First-principles data

trigonal NbSnS<sub>2</sub>Se<sub>2</sub> (#156) / r2SCAN+D3(BJ) / calculated density 5.316 g/cm^3 / mean nearest-neighbour (NN) spacing 2.567 Å / lattice parameter a 3.597 Å / c-axis length 12.09 Å / mean distance between the niobium site and the 6 closest atoms 2.569 Å
tetragonal InGaO<sub>3</sub> (#140) / DFT-PBE / calculated density 6.820 g/cm^3 / mean nearest-neighbour (NN) spacing 2.014 Å / lattice parameter a 5.552 Å / c-axis length 7.347 Å / mean distance between the indium site and the 4 closest atoms 2.250 Å